m-HfO2, Fe_Hf, spin magnetic moments of 5 and 4 μB in charge states +1 and 0, respectively; r²SCAN (remark: the spin is unsure; one charge would lose its carrier to a band; the host also self-traps holes; from an extrapolated curve; such barriers missed their lab check, and real ones can be far lower); classical barrier for hole capture at charge state 0 (configuration-coordinate diagram): 0.20 eV; nonradiative hole capture barrier in the Marcus approximation, charge state 0 before capture: 0.22 eV
diamond cubic Si [Fd-3m, No. 227], Mo_Si, spin magnetic moments of 2 and 1 μB in charge states 0 and -1, respectively; r²SCAN (remark: one charge would lose its carrier to a band; such barriers missed their lab check, and real ones can be far lower); classical electron capture barrier at charge 0 from the configuration coordinate diagram: 0.06 eV; nonradiative electron capture barrier in the Marcus approximation, charge state 0 before capture: 0.06 eV